With RPBE on rescaled r²SCAN geometries, we obtain for an extra O atom in amorphous WN (mean over cells, without zero-point energy) (remark: not checked against measurements; one hop may have a higher saddle; an unconverged hop may be higher; leaves out a cell with no converged saddle; for H in metallic glasses such barriers are mostly above the measured ones; a learned potential made the glass) an activation energy of diffusion of 2.35 eV.

Calculations on an added bromine atom in amorphous Ta2N (mean of the supercells, without zero-point correction) with PBEsol on rescaled r²SCAN geometries (remark: not checked against measurements; a cell of the glass isn't fully settled; the settled glass's own saddles weren't calculated, which makes the barrier unsure; a most stable site has a host atom moved to another place, and a lower one may have been missed; an unconverged hop may be higher; a site's energy may be too low, if the glass itself settled; for H in metallic glasses such barriers are mostly above the measured ones; a learned potential made the glass) yield an activation energy of diffusion of 3.94 eV.